DFT results

Ba₂MoO₅ (Pna2₁), neutral Mo-site vacancy (V_Mo), in the molybdenum-rich limit; r2SCAN; defect formation energy 12.54 eV
Y₆Al₂O (Fm3̄m), (111) facet, terminated by a half layer of O over Y₃Al; r2SCAN; outer atoms move out from slab middle (O) -0.42 Å
H-lanthanum borate (P2₁/m), substitutional F impurity at the O site (F_O), crystallographic site 4f, (x, y, z) = (0.34, 0.02, 0.67); r2SCAN with HSE06 band edges; zero phonon line (hole capture at charge -1) 4.36 eV; relaxation energy (hole capture at charge -1) 1.49 eV; mean phonon energy (hole capture at charge -1) 82 meV; lower bound on the Huang Rhys factor (hole capture at charge -1) 18.1; classical barrier to nonradiative capture (hole capture at charge -1) 1.38 eV; emission peak if radiative (hole capture at charge -1) 2.87 eV
double perovskite Sr₂YbSbO₆, (010) facet, terminated by O over O and SrO; r2SCAN; surface energy 1.41 J/m²
beryllium oxide (BeO) (P6₃mc), Ni interstitial migration, wurtzite, neutral; r2SCAN; migration barrier (within the (0 0 1) plane) 0.45 eV; upper bound on the migration barrier (in all three dimensions) 1.39 eV
monoclinic yttrium oxytungstate; r2SCAN; cohesive energy with spin-orbit coupling 6.96 eV/atom
theta-alumina, substitutional C impurity at the O site (C_O), atomic position 4i: 0.5, 0, 0.76; DD-RSH-CAM (remark: further charges may be stable); transition level above valence band (+4/+3) 2.65 eV; transition level below conduction band (+4/+3) 6.05 eV; transition level above valence band (+3/+1) 3.23 eV; transition level below conduction band (+3/+1) 5.47 eV; transition level above valence band (+1/0) 3.72 eV; transition level below conduction band (+1/0) 4.97 eV
Fe₂MnGe (P4/mmm), (001) facet, terminated by 2 Fe over MnGe; r2SCAN; work function 4.64 eV